According to DFT-HSE06, Zn in an interstitial position (Zn_i) in zinc-blende gallium monophosphide (F-43m) (at the global minimum of its migration energy profile) (remark: not checked against measurements) has a relaxation volume (charge +2, Fermi level at the valence band top) of 17.1 Å³ and a relaxation volume (charge +2, Fermi level at the conduction band bottom) of 10.7 Å³.
At the DFT-HSE06 level, interstitial In in ZrSiO4 (I41/amd) (in the lowest form on its migration path) (remark: not checked against measurements) shows a relaxation volume (charge +1, Fermi level at the valence band top) of 19.3 Å³ and a relaxation volume (charge +1, Fermi level at the conduction band bottom) of 23.7 Å³.